{"formula": "HfO2 (amorphous, bare surface)", "case": "MoO2Cl2 adsorbed on a full inhibitor layer of (dimethylamino)trimethylsilane (bound by SiMe3(NMe2) → SiC3H9* + C2H6N*; 0.8 per nm²), A = 1.19 nm² per cell", "xc": "r2SCAN+rVV10", "remark": "not checked against measurements; includes a rearrangement of the surface; one patch of a glass that a learned potential made", "adsorption energy for molecular (undissociated) adsorption, negative if favorable [eV]": -1.62}
{"formula": "clean (111) surface of copper", "case": "tricarbonyl(2,3-dimethylbutadiene)ruthenium adsorbed on a full inhibitor layer of butylphosphonic acid (bound by BuPO3H2 → PC4H10O3* + ½ H2; 5.4 per nm²), less one molecule per cell,, A = 1.48 nm² per cell", "xc": "optB88-vdW//r2SCAN+rVV10", "remark": "not checked against measurements; the reference layer relaxed to a lower form", "adsorption energy for molecular (undissociated) adsorption, negative if favorable [eV]": -0.63}
{"formula": "methylated amorphous SiO2 as a model for SiOCH, with 2.8 Si–CH3 nm⁻² and 1.4 OH nm⁻²", "case": "MoO2Cl2 adsorbed on a full inhibitor layer of (dimethylamino)trimethylsilane (bound by SiMe3(NMe2) + H* → SiC3H9* + C2H7N; 0.7 per nm²), A = 1.45 nm² per cell", "xc": "HSE06-D3(BJ)//r2SCAN+rVV10", "remark": "not checked against measurements; one patch of a glass that a learned potential made; the slab may have a lower form", "adsorption energy for molecular (undissociated) adsorption, negative if favorable [eV]": -0.66}
{"formula": "clean (110) surface of tungsten", "case": "HfCl4 adsorbed on a full inhibitor layer of 1,2,4-triazole (bound by triazole → C2H3N3*; 2.7 per nm²), A = 1.48 nm² per cell", "xc": "rev-vdW-DF2//r2SCAN+rVV10", "remark": "not checked against measurements", "adsorption energy for molecular (undissociated) adsorption, negative if favorable [eV]": -1.52}